First-principles data

1. hydroxylated monoclinic HfO2(-111), with 2.3 terminal OH, 2.3 bridging OH and 2.3 H2O per nm², surface O atom (bonded to 2 H and Hf; donating an H bond to O; 0.2 Å below the adsorbate-free surface's top heavy atom) beside intact adsorbed HfCl4, coverage 0.76 per nm²: r2SCAN+rVV10 (remark: a bond of the surface opens) shortest O-H bond distance 0.96 Å, longest O–H bond 0.99 Å, r(O-Hf) 2.25 Å, H···A contact length of the donated hydrogen bond (A = O) 1.74 Å